Calculated properties

* amorphous ternary oxide containing indium and gallium in a mole ratio of 2 to 1, O atom (bonded to 2 In and 1 Ga; 3.08 Å from the defect) at an O vacancy (charge 0; the missing O was bonded to 2 In and 1 Ga; nearest metals Ga at 1.5 Å, In at 1.9 Å, In at 2.4 Å, In at 3.2 Å and Ga at 3.3 Å): HSE06 on r2SCAN geometries (remark: such values missed their lab check; a learned potential made the glass) C_Q (e²qQ/h) of ¹⁷O 3.97 MHz
* amorphous ternary oxide containing gallium and zinc in a mole ratio of 2 to 1, O atom (bonded to 2 Ga and 1 Zn; 2.95 Å from the defect) at an O vacancy (charge 0; the missing O was bonded to 2 Ga and 1 Zn; nearest metals Ga at 1.5 Å, Ga at 1.7 Å, Zn at 2.6 Å, Zn at 3.2 Å and Ga at 3.6 Å): LAK on r2SCAN geometries (remark: such values missed their lab check; a learned potential made the glass) C_Q (e²qQ/h) of ¹⁷O 5.61 MHz
* amorphous ternary oxide containing indium and gallium in a mole ratio of 1 to 5, O atom (bonded to 2 In and 1 Ga at 1.82 to 2.13 Å), quenched, defect-free, sample ID 7: r²SCAN (remark: such values missed their lab check; a learned potential made the glass) C_Q (e²qQ/h) of ¹⁷O 5.03 MHz, EFG tensor asymmetry 0.12
* amorphous oxide with a metal composition of In:Ga:Zn = 3:2:1, O atom (bonded to 2 In and 2 Ga; 2.71 Å from the defect) at an O vacancy holding two H (charge 0; as two H on metals; the missing O was bonded to 2 In, 1 Ga and 1 Zn; nearest metals Zn at 1.7 Å, Ga at 2.0 Å, In at 2.8 Å, In at 2.8 Å and In at 3.2 Å): LAK on r2SCAN geometries (remark: such values missed their lab check; a learned potential made the glass; includes a lasting rearrangement of the glass) C_Q (e²qQ/h) of ¹⁷O 3.72 MHz
* amorphous oxide with a metal composition of In:Ga:Zn = 2:3:1, O atom (bonded to 3 Ga; 3.01 Å from the defect) at an O vacancy holding one H (charge +1; as H on metal; the missing O was bonded to 2 In and 2 Ga; nearest metals Ga at 1.9 Å, Ga at 2.2 Å, In at 2.4 Å, In at 2.4 Å and Zn at 3.5 Å): LAK on r2SCAN geometries (remark: such values missed their lab check; a learned potential made the glass) C_Q (e²qQ/h) of ¹⁷O 4.95 MHz